interstitial H defect in the near-interface region of an amorphous HfO$_{2}$/monolayer MoS$_{2}$ stack, charge-dependent bonding (+1: 1 Hf + 1 O, -1: 2 Hf), 4.3 Å within a-HfO$_{2}$ from interface 1 by r2SCAN+rVV10 (remark: one site in one model; shallow levels aren't counted) → q (stable for all E$_{F}$ in the 1L-MoS$_{2}$ gap) 1 e
O dangling bond (backed by one Al) with F in place of the O near the interface of amorphous Al2O3 on monolayer MoS2, distance from interface 2 into the amorphous Al$_{2}$O$_{3}$: 0.3 Å by HISS (remark: one site in one model; shallow levels aren't counted) → q (stable for all E$_{F}$ in the 1L-MoS$_{2}$ gap) 0.00 e
near-interfacial N-vacancy defect in a stack of hexagonal BN on single-layer MoS$_{2}$, 5.1 Å into the h-BN from interface 2, at a site bonded to 3 B by TASK (remark: one site in one model; shallow levels aren't counted) → q (stable for all E$_{F}$ in the 1L-MoS$_{2}$ gap) 1 e